Simulation summary

When a Ga atom (bonded to 4 O; 3.91 Å from the defect) (the lower in coupling of 2 such) at an O vacancy (charge 0; the missing O was bonded to 2 Ga and 1 Zn; nearest metals Ga at 1.6 Å, Ga at 1.6 Å, Zn at 2.0 Å, Zn at 3.8 Å and In at 3.8 Å) in amorphous InGaZnO4 is calculated with r²SCAN (remark: such values missed their lab check; a learned potential made the glass), the nuclear quadrupole coupling constant C_Q of ⁷¹Ga is -8.5 MHz and the asymmetry parameter η of the electric field gradient tensor is 0.53.